compound & space group & system & method & remark & result \\
\hline
HfO2 & Pca21 & vacancy of O next to interstitial H, in its lowest form at each charge & DD-r²SCAN & not checked against measurements & lowest eigenvalue of the elastic dipole tensor in charge state -3, with the Fermi level at the VBM (positive for lattice expansion) -0.6 eV; middle eigenvalue of the elastic dipole tensor, charge state -3, E$_{F}$ at the valence band maximum (positive for lattice expansion) 12.3 eV; P$_{1}$ in the -3 charge state for E$_{F}$ = E$_{v}$ (elastic dipole principal values ordered P$_{1}$ ≥ P$_{2}$ ≥ P$_{3}$, positive for dilatation of the crystal) 21.5 eV \\
elementary step SiH$_{3}$SiHSiH$_{3}$* → SiH$_{3}$SiH* + SiH$_{3}$* on Si-terminated IrSi(011) (b < a < c setting) & - & - & r²SCAN+rVV10//rev-vdW-DF2 & the same calculation in rev-vdW-DF2 missed its lab check; an adsorbate has partly split & E$_{a}$ from the adsorbed reactant 0.32 eV \\
a-Si$_{3}$N$_{4}$ with 4.3 NH$_{2}$/nm² and 4.3 NH/nm² & - & surface N atom (bonded to 3 H and Si; donating an H bond to N; 0.9 Å below the adsorbate-free surface's top heavy atom) beside reacted MeSO3H (split into CH3O3S (on Si) and H (on N)), coverage 0.86 per nm² & r²SCAN ΔSCF on r²SCAN+rVV10 geometries & its lab check passed, but had no case like this; one small patch, and a learned potential made the glass; the surface is metastable, as it has a lower form; other products may be lower & nitrogen 1s ionisation energy referred to the adsorbate-free surface's vacuum level after calibration against a single measured line 405.55 eV; N 1s chemical shift referenced to the substrate's own N 1s line 4.53 eV; initial-state contribution to the substrate-referenced nitrogen 1s binding-energy shift 3.34 eV; final-state relaxation term in BE(N 1s) − BE(substrate N 1s) 1.19 eV \\
a-InGaZnO$_{4}$ obtained at a quenching rate of 3 K ps⁻¹ & - & O atom (neighbours Ga at 1.85 Å (which has 3 O), Ga at 1.93 Å (4 O), Ga at 1.94 Å (4 O); 3.0 Å from the defect) at an O vacancy (charge +1; the missing O was bonded to 1 In and 2 Ga; nearest metals Ga at 1.8 Å, Ga at 2.0 Å, In at 2.5 Å, In at 3.2 Å and Ga at 3.7 Å) & HSE06 on r²SCAN geometries & a learned potential made the glass; this form is never the stable one in HSE06 & N$_{s}$↑ − N$_{s}$↓ in the atom's PAW sphere 0.005 electrons; p-projected spin density integrated over the atomic PAW sphere 0.046 electrons \\
Zr(NEtMe)4 adsorbed on Si(111), with one CH3 on each top Si atom & - & coverage 0.65 per nm², intact & r²SCAN+rVV10 & - & deformation energy of the surface 0.01 eV; E(adsorbate in adsorbed geometry) − E(relaxed free adsorbate) 0.03 eV; interaction energy between the distorted adsorbate and distorted surface -0.68 eV; non-local van der Waals contribution to the adsorption energy -0.53 eV \\
clean ruthenium (0001) surface & - & reaction Ru(dmbd)(CO)3 → C9H9O3Ru* + H* (by C-H scission; Ru(dmbd)(CO)3 = tricarbonyl(2,3-dimethylbutadiene)ruthenium) at a full inhibitor layer of bis(dimethylamino)dimethylsilane (bound by SiMe2(NMe2)2 → SiC6H17N2* + ½ H2; 1.9 per nm²), 1.57 nm² cell & r²SCAN+rVV10 & an unconfirmed saddle; the inhibitors move aside, over an unknown barrier & TS bond length of the reacting C–H pair 1.62 Å; TS bond length of the reacting H–Ru pair 2.17 Å; TS bond length of the reacting C–Ru pair 2.52 Å \\
hexagonal pentatitanium trisilicide & P6$_{3}$/mcm, #193 & vacancy-mediated migration of lithium, on Ti's site, paired with a vacancy of Ti & r2SCAN meta-GGA & - & m_Li at the TS 0.02 μ_B; relaxation volume ΔV$_{rel}$ at the transition state 0.3 Å^3; d$_{min}$(Li-Ti) at the TS 2.54 Å; d$_{min}$(Li-Si) at the TS 2.60 Å \\
cubic PdAl(201) surface & P2$_{1}$3, #198 & outer planes as cut: Pd/Al/Al/Al at depths of 0.0/0.2/0.5/0.9 Å & rev-vdW-DF2 & not checked against measurements & E$_{vac}$ − E$_{F}$ 4.28 eV \\
gas-phase silylation Rh(acac)(cod) + Si2H6 → Rh(SiH3)(cod) + SiH3OC(CH3)(CHC(CH3)(O)) & - & acac: acetylacetonate, cod: 1,5-cyclooctadiene & PW6B95-D3(BJ)//ωB97X-D3(BJ) & not checked against measurements; a far lower saddle may exist & relative enthalpy ΔH of the singlet TS in step 1 of 2 at 298 K (separated reactants as zero) 35.9 kJ mol⁻¹ \\
one chromium atom on a suspended hexagonal BN single layer with one nitrogen monovacancy & - & - & HSE06+rVV10 on r²SCAN+rVV10 geometries & the same calculation in r2SCAN+rVV10 missed its lab check & adsorption energy at the most stable site, relative to the isolated atom (positive = bound) 1.62 eV; energy at the penetration transition state, referenced to the free atom 1.09 eV; energy relative to an adatom on the pristine sheet at its deepest site -1.43 eV; transition-state energy for passing through the sheet, relative to an adatom on the pristine sheet 1.28 eV \\
Si–O bond cleavage in SiF$_{3}$-OSi(OH)$_{3}$ (SiO$_{2}$ cluster model) by HF$_{2}$⁻ and NH$_{4}$⁺ in aqueous solution & - & 3 further explicit waters, etchant at 1 mol/L, its parts already together, associative path & LC-ωPBE-D3(BJ)/SMD//B3LYP-D4 & this method missed its lab check & ΔG$_{RC}$ relative to isolated reactants (T = 25 °C) 11.3 kJ mol⁻¹; free energy of TS1 (Si–F formation with H transfer) relative to the isolated reactants at 25 °C 19.4 kJ mol⁻¹; Gibbs free energy of the first intermediate (adduct) relative to the separated reactants at 25 °C -24.4 kJ mol⁻¹; free energy of the second transition state (Si–F bond formation and hydrogen transfer) with respect to the isolated reactants at 25 °C -0.6 kJ mol⁻¹; ΔG of the second intermediate vs. separated reactants (adduct, 25 °C) -25.3 kJ mol⁻¹; Gibbs free energy change for forming the third intermediate (adduct) from the isolated reactants at 25 °C -31.9 kJ mol⁻¹ \\
the gas-phase dissociation SnH2(PMe3)⁻ (in loosely held pieces) → SnH(PMe3) + H⁻ & - & - & ωB97M-V//ωB97X-D3(BJ) & not checked against measurements & dissociation energy D_0 2.25 eV \\
a-SiO$_{2}$ (4.1 OH/nm²) & - & reaction O-H* + HfCp(NMe2)3 → O-Hf(C5H5)(NMe2)2* + HNMe2 (HfCp(NMe2)3 = (cyclopentadienyl)tris(dimethylamido)hafnium) at a full inhibitor layer of (dimethylamino)trimethylsilane (bound by SiMe3(NMe2) + H* → SiC3H9* + C2H7N; 2.8 per nm²), 1.45 nm² cell, gas at 10 Pa & transition-state theory on optB88-vdW//r²SCAN+rVV10 & not checked against measurements; a spectator ligand has slipped on or left its metal; from a constrained structure, not a true saddle; one patch of a glass that a learned potential made; the slab has a lower form; with estimated vibrations & log k$_{b}$ (base 10, backward reaction, s⁻¹) at 250 °C 8.3 \\
oxygen vacancy near the interface of a HfO$_{2}$/SiO$_{2}$ bilayer on (001)-oriented Si$_{0.5}$Ge$_{0.5}$ strained to the lattice parameter of Si & - & 2.2 Å into the amorphous SiO2 from interface 1, the upper (001) face of Si0.5Ge0.5 against SiO2, at a site bonded to 2 Si & TASK & one site in one model; shallow levels aren't counted & defect charge q stable over the whole Si$_{0.5}$Ge$_{0.5}$ bandgap 0.00 e \\
volume diffusion of Pd in fcc Au & - & - & DFT (PBEsol) & the same calculation in r2SCAN missed its lab check & activation energy for migration of the Pd–vacancy pair on Au sites 1.13 eV \\
c-diindium trioxide & - & $\mathrm{F_{O}}$-$\mathrm{Mg_{In}}$ pair, charge +1, spin 1/2, on the In site with 6 O at a mean 2.18 Å, about C1 symmetry, nucleus: Mg with 5 O at 2.07 to 2.22 Å and 1 F at 2.14 Å, part of the defect, 2.22 Å from the atom with the most spin & PBEsol on HSE06 geometries & the isotropic part lacks core polarization & ²⁵Mg isotropic hyperfine coupling constant 1.60 MHz; anisotropic ²⁵Mg hyperfine coupling constant b (A∥ = a + 2b) -0.14 MHz \\